Relaxed structures from a DFT study of the aqueous equilibrium [Ag(SO4)(H2O)3]⁻ + SO4²⁻ ⇌ [Ag(SO4)2(H2O)]³⁻ + 2 H2O; ligand, in any protonation state: sulfate

They can include metastable forms and fragments. Learned potentials proposed many of the starting structures.

A dissolved species (1 Ag, 8 O and 2 S atoms, charge -3, singlet), relaxed in B3LYP-D4 in a continuum of water:
11
pbc="F F F"
Ag 0.078 0.263 -0.017
O 2.008 -0.404 -0.582
S 2.967 -0.938 0.485
O 4.227 -1.273 -0.213
O 3.179 0.12 1.497
O 2.361 -2.139 1.101
O -1.839 0.984 0.527
S -2.987 0.87 -0.479
O -3.222 -0.564 -0.761
O -2.602 1.591 -1.713
O -4.168 1.491 0.156

A dissolved species (1 Ag, 8 O and 2 S atoms, charge -3, singlet), relaxed in B3LYP-D4 in a continuum of water:
11
pbc="F F F"
Ag -0.729 -0.362 0.52
O -0.222 0.824 2.202
S 0.486 2.162 1.97
O -0.396 3.022 1.15
O 1.762 1.899 1.269
O 0.719 2.753 3.304
O 0.708 -2.886 -1.388
S -0.297 -2.069 -2.104
O -1.342 -1.59 -1.092
O 0.335 -0.882 -2.721
O -1.023 -2.872 -3.11

A dissolved species (1 Ag, 8 O and 2 S atoms, charge -3, singlet), relaxed in B3LYP-D4 in a continuum of water:
11
pbc="F F F"
Ag -0.934 -0.288 0.454
O -0.863 1.339 1.809
S 0.404 2.196 1.88
O 1.541 1.322 2.246
O 0.163 3.22 2.917
O 0.624 2.817 0.555
O 1.214 -2.151 -1.458
S -0.163 -2.121 -1.998
O -1.138 -1.963 -0.827
O -0.344 -0.975 -2.916
O -0.505 -3.397 -2.662

A dissolved species (1 Ag, 8 O and 2 S atoms, charge -3, singlet), relaxed in B3LYP-D4 in a continuum of water:
11
pbc="F F F"
Ag -0.426 -0.229 -0.877
O -0.927 1.794 -1.259
S -1.012 2.778 -0.089
O -1.451 4.07 -0.656
O -1.995 2.259 0.888
O 0.33 2.891 0.525
O 0.765 -2.276 1.682
S 1.123 -2.718 0.316
O 0.004 -2.29 -0.638
O 1.204 -4.192 0.235
O 2.385 -2.087 -0.127

A dissolved species with 12 outer waters (1 Ag, 24 H, 20 O and 2 S atoms, charge -3, singlet), relaxed in B3LYP-D4 in a continuum of water:
47
pbc="F F F"
Ag -1.026 -0.507 0.748
O -1.1 0.741 2.529
S -0.805 2.215 2.342
O 0.612 2.345 1.88
O -0.979 2.881 3.645
O -1.716 2.765 1.323
O 1.412 -1.659 -0.89
S 0.327 -1.816 -1.886
O -0.957 -1.287 -1.294
O 0.63 -1.04 -3.111
O 0.13 -3.248 -2.216
O -1.83 -3.703 -4.205
H -1.125 -3.676 -3.523
H -1.633 -2.907 -4.747
O 0.893 2.073 5.592
H 1.686 2.231 5.032
H 0.164 2.393 5.016
O 2.139 0.944 -0.002
H 1.532 1.307 0.679
H 1.864 0.018 -0.162
O -1.071 -4.499 -0.024
H -0.669 -4.149 -0.852
H -0.762 -5.415 0.036
O -3.387 -2.32 -2.248
H -2.582 -1.917 -1.86
H -3.019 -2.863 -2.977
O -1.045 -1.242 -5.305
H -0.479 -1.277 -6.091
H -0.422 -1.127 -4.549
O 0.437 -0.539 4.525
H -0.097 -0.188 3.783
H 0.655 0.271 5.033
O 2.789 2.41 3.557
H 3.178 3.293 3.472
H 2.024 2.408 2.934
O 0.383 -2.681 1.565
H 0.955 -2.386 0.829
H -0.165 -3.384 1.15
O -1.021 3.309 -1.34
H -0.406 2.639 -1.72
H -1.262 2.984 -0.446
O 1.122 4.512 0.149
H 0.419 4.279 -0.493
H 1.024 3.808 0.825
O 0.957 1.69 -2.4
H 1.445 1.525 -1.558
H 0.784 0.788 -2.742

A dissolved species with 12 outer waters (1 Ag, 28 H, 22 O and 2 S atoms, charge -3, singlet), relaxed in B3LYP-D4 in a continuum of water:
53
pbc="F F F"
Ag -0.393 0.977 -0.406
O -1.237 0.969 1.622
S -0.698 0.012 2.643
O -0.872 -1.379 2.154
O -1.46 0.216 3.9
O 0.743 0.282 2.872
O 2.452 -1.728 -0.857
S 1.406 -1.648 -1.912
O 0.094 -1.327 -1.277
O 1.312 -2.929 -2.641
O 1.771 -0.549 -2.863
O 0.411 1.714 -2.401
O 2.59 0.498 0.786
H -0.374 1.699 -3.009
H 0.95 0.919 -2.655
H 1.926 0.383 1.501
H 2.53 -0.311 0.229
O 0.717 4.207 1.052
H 0.97 5.142 1.026
H 1.334 3.755 0.419
O 1.278 2.971 3.469
H 1.16 2.021 3.252
H 1.084 3.441 2.624
O -2.039 -1.201 -3.049
H -1.339 -1.226 -2.356
H -1.671 -1.791 -3.744
O -3.581 -1.936 1.559
H -3.952 -1.351 2.253
H -2.615 -1.82 1.676
O 2.448 -3.97 0.801
H 2.433 -3.183 0.215
H 1.9 -3.715 1.577
O 2.383 2.839 -0.622
H 1.792 2.628 -1.37
H 2.474 1.982 -0.132
O 0.829 -0.418 -5.447
H 1.181 -0.459 -4.525
H 0.176 0.298 -5.421
O 0.891 -3.28 3.024
H 0.259 -2.578 2.734
H 1.462 -2.842 3.673
O -4.198 -0.091 3.643
H -4.52 -0.513 4.454
H -3.232 0.042 3.795
O -1.114 2.834 4.954
H -1.325 1.929 4.643
H -0.269 3.029 4.49
O -0.499 -2.806 -4.794
H -0.1 -2.011 -5.212
H 0.115 -2.98 -4.046
O -1.84 1.392 -3.85
H -1.795 1.436 -4.817
H -1.952 0.428 -3.631
